Calculated properties

We ran TM on Cs2CuMnI2Cl4 (Fmmm) (remark: doubtful: it includes the strain energy of another functional's geometry) and found that its formation energy from the elements is -1.3 eV atom⁻¹.